RPBE//rev-vdW-DF2 run on ethylbenzene/Mo(111) adlayer system, 1.55 nm² cell, PhEt: ethylbenzene (remark: not checked against measurements; lies above a mixture of thinner and denser layers in rev-vdW-DF2) finished: mean energy of adsorption per adsorbed species at 1.3 nm⁻² (more negative = stronger binding, zero = unbound) = -0.16 eV
CCSD(T)//PBE0-D3(BJ) run on the gas-phase reaction HfI3 → HfI2 + I (remark: not checked against measurements) finished: bond-breaking enthalpy at 298 K = 346.7 kJ/mol
r2SCAN+rVV10 run on clean W(110), O atom (in C2H5O; bonded to C, and to W of the surface) of reacted Si(OEt)4 (split into C6H15O3Si (on W) and C2H5O (on W)), adsorbate coverage of 0.88 per nm² (remark: other products may be lower) finished: length of the O–C bond = 1.41 Å, O–W(surf) bond length = 1.87 Å, height above the topmost non-hydrogen atom of the adsorbate-free surface = 2.2 Å
harmonic transition-state theory on RPBE//rev-vdW-DF2 run on RuO(C6H6)* → RuO* + C6H6* on Ru(10-11) (remark: close to its periodic image, so may depend on the cell's size) finished: log10 of the forward rate constant in s⁻¹ at 200 °C = 8.7, log10 of the forward rate constant in s⁻¹ at 300 °C = 9.3, log10 of the forward rate constant in s⁻¹ at 400 °C = 9.8, log₁₀(k_−1/s⁻¹), reverse step, per site with θ = 1 for each reacting adsorbate, T = 300 °C = 7.6
r2SCAN-D4//ωB97X-D3(BJ) run on Ni(PF3)3(g) dissociating to Ni(PF3)2(g) and PF3(g) (remark: not checked against measurements) finished: energy required to break the bond at T = 0 K = 1.76 eV
RPBE//rev-vdW-DF2 run on decomposition of adsorbed Al(CH3CH(CH2)CH3)(Me-amd) to adsorbed Al(Me-amd) and adsorbed CH3CH(CH2)CH3 on the Al/Sc-terminated (111) surface of Al3Sc, Me-amd: N,N'-dimethylacetamidinate (remark: this method puts whole depositions too far uphill) finished: ΔrE for separately adsorbed species = 0.43 eV
HSE06 run on gallium nitride finished: Ga self-force constant along the softest principal axis = 18.4 eV/Å², on-site IFC of Ga (intermediate axis) = 19.4 eV/Å², on-site spring constant k_max of gallium in the direction of greatest stiffness = 19.4 eV/Å²
HSE06 ΔSCF on r2SCAN+rVV10 geometries run on bare a-InGaZnO4 surface, surface In atom (bonded to 4 O, and to Cl of the adsorbate; 1.1 Å below the adsorbate-free surface's top heavy atom) beside intact adsorbed AlCl3, adsorbate coverage of 0.86 per nm² (remark: its lab check passed, but had no case like this; one small patch, and a learned potential made the glass) finished: In 3d5/2 chemical shift referenced to the substrate's own In 3d5/2 line = 0.11 eV
r2SCAN+rVV10 run on a free-standing (111) film of 5 cation layers cut from monoclinic (P21/c) Hf0.5Zr0.5O2, Hf and Zr in alternate planes, with 6 H2O taken up on each face per 49 Å² cell (remark: this method missed its lab check) finished: E_surf (mean of both faces, relative to the crystal and free H2O at 0 K) = -0.67 J/m2, average adsorption energy E_ads per H2O molecule, referenced to the clean slab (negative if favourable) = -1.180 eV
HISS run on alpha-quartz SiO2 (space group P3221), Te on O's site, net spin 2 μB at charge +2 and 1 μB at charge +1, in a metastable form at charge +2 (remark: this method missed its lab check) finished: trap level Et − Ev (2+/+) = 2.43 eV, trap depth Ec − Et (2+/+) = 6.54 eV
PBEsol + Boltzmann transport with a constant mean free path run on TaRhTe4 (space group Pmn21), r2SCAN structure, axes a < b < c (remark: the same calculation in r2SCAN missed its lab check; without dispersion, so weakly bound layers or chains may lie too far apart; so anisotropic that a polycrystal's value can lie far from the mean) finished: low-field ordinary Hall constant at 295 K for a field applied along the a direction (positive if hole-like) = 92.8 ×10⁻¹⁰ m³/C, low-field ordinary Hall constant at 295 K for a field applied along the b direction (positive if hole-like) = 108 ×10⁻¹⁰ m³/C, low-field ordinary RH (295 K, H ∥ c) = -107 ×10⁻¹⁰ m³/C, orientationally averaged weak-field ordinary Hall coefficient at 295 K = 31.3 ×10⁻¹⁰ m³/C
GGA-PBEsol run on tetragonal HfO2 (P42/nmc) with cation sites 6.25% occupied by Si and O sites 3.12% vacant, uncompensated, fully relaxed Hf30Si2O62 supercell, one special quasi-random structure (remark: the same calculation in r2SCAN+rVV10 missed its lab check) finished: energy difference from the polar Pca2_1 phase, E − E(Pca2_1) = 11.7 meV per formula unit
r²SCAN run on In-Zn-O in the amorphous phase (In:Zn at. ratio 1:1), Zn atom (bonded to 4 O at 1.89 to 2.04 Å) (the lower in coupling of 2 such), quenched, defect-free, sample ID 1 (remark: such values missed their lab check; a learned potential made the glass) finished: ⁶⁷Zn C_Q = -23.6 MHz, quadrupole asymmetry parameter η = 0.88
r²SCAN run on interstitial hydrogen in amorphous gallium zinc oxide (Ga:Zn = 1:2), in charge state -1, bonded as H–O(Zn)2 with O–Zn distances 1.94, 2.11 Å, next O 1.77 Å from H (remark: a learned potential made the glass; this method's wavenumbers just missed their lab check) finished: harmonic O–H bond-stretching wavenumber = 3509 cm-1, d_O-H = 0.974 Å, H Bader charge = 0.59 e
scalar-relativistic r2SCAN run on an isolated pair of neutral F and Rh atoms, lowest electronic state found finished: HOMO eigenvalue at an interatomic distance of 0.5 Å = -5.20 eV, HOMO eigenvalue at an interatomic distance of 0.6 Å = -5.32 eV, HOMO eigenvalue at an interatomic distance of 0.7 Å = -5.09 eV, HOMO eigenvalue at an interatomic distance of 0.8 Å = -4.84 eV, HOMO eigenvalue at an interatomic distance of 0.9 Å = -4.64 eV, HOMO eigenvalue at an interatomic distance of 1 Å = -4.52 eV
rev-vdW-DF2 run on OH adsorbed on Co/Si-terminated CoSi(100) precovered with 15.4 Si per nm², 1.17 nm² cell (remark: the surface itself rearranges) finished: shortest interfacial O–Si bond, adsorbate O to surface Si = 1.66 Å, length of the O–H bond in the adsorbed state = 0.97 Å
r2SCAN with semicore states run on amorphous Ga-Zn oxide (Ga:Zn = 2:1), O atom (bonded to 1 Ga and 2 Zn at 1.85 to 1.90 Å), defect-free, quenched sample 1 (remark: such values missed their lab check; a learned potential made the glass) finished: C_Q(¹⁷O) = 5.13 MHz
r2SCAN+rVV10 run on clean Cu(111), reaction Hf(NMe2)4 → C8H23HfN4* + H* (by C-H scission; Hf(NMe2)4 = tetrakis(dimethylamido)hafnium) at a full inhibitor layer of benzotriazole (bound by benzotriazole → C6H4N3* + ½ H2; 4.7 per nm²), less one molecule per cell,, 1.48 nm² supercell (remark: the inhibitors move aside, over an unknown barrier) finished: interatomic distance between the reacting carbon and hydrogen atoms at the transition state = 1.73 Å, interatomic distance between the reacting hydrogen and copper atoms at the transition state = 2.82 Å, interatomic distance between the reacting carbon and copper atoms at the transition state = 4.02 Å
rev-vdW-DF2//r2SCAN+rVV10 run on a-Al2O3 (7.2 OH/nm²), reaction O-H* + Mo(NtBu)2(NMe2)2 → O-Mo(NtBu)2(NMe2)* + HNMe2 (Mo(NtBu)2(NMe2)2 = bis(tert-butylimido)bis(dimethylamido)molybdenum) at a full inhibitor layer of bis(dimethylamino)dimethylsilane (bound by SiMe2(NMe2)2 + H* → SiC4H12N* + C2H7N; 1.8 per nm²), 1.11 nm² supercell (remark: not checked against measurements; an unconfirmed saddle; crowded by its periodic images; one patch of a glass that a learned potential made; the slab has a lower form) finished: activation barrier from the adsorbed state = 1.37 eV
ωB97M-V//ωB97X-D3(BJ) run on gaseous PCl2Br, name: bromodichlorophosphine (remark: not checked against measurements) finished: IE_ad = 9.63 eV, AEA = 1.43 eV, anion vertical electron detachment energy (VEDE) = 3.75 eV
ωB97X-D3(BJ) run on gaseous HfCl2Br2⁺, doublet, cation of: dibromodichlorohafnium finished: Hf(center)–Cl(ligand) distance = 2.269 Å, Hf(center)–Br(ligand) distance = 2.529 Å, angle Br-Hf-Br = 71 °, θ_Br-Hf-Cl = 116 °, angle Cl-Hf-Cl = 116 °
PBEsol on HSE06 geometries run on silicon, substitutional Zn adjacent to the H interstitial, charge 0, spin 1/2, about C1 symmetry, nucleus: Si with 4 Si at 2.36 to 2.37 Å, 6.01 Å from the atom with the most spin (remark: probably depends on the cell's size; the isotropic part lacks core polarization) finished: ²⁹Si a_iso = -3.77 MHz, ²⁹Si anisotropic HFCC A_aniso (A∥ = A_iso + 2A_aniso) = -3.55 MHz
RPBE run on yttrium monosilicide (space group Cmcm, No. 63), Si vacancy defect (remark: the same calculation in r2SCAN missed its lab check on diffusion in compounds; a lower path may exist) finished: migration barrier along the a axis = 3.87 eV, diffusion activation energy Q along the a axis, defect formation plus migration, stoichiometric composition at 300 °C = 5.80 eV, activation energy for migration along [010] = 3.99 eV, Qb (formation plus migration), stoichiometric composition at 300 °C = 5.91 eV
GGA-PBEsol run on Ca-doped rocksalt ZnO with 4.17% of the cation sites substituted, fully relaxed Zn46Ca2O48 supercell, one special quasi-random structure (remark: the same calculation in r2SCAN+rVV10 missed its lab check) finished: relative energy with respect to the wurtzite phase = 201.1 meV per formula unit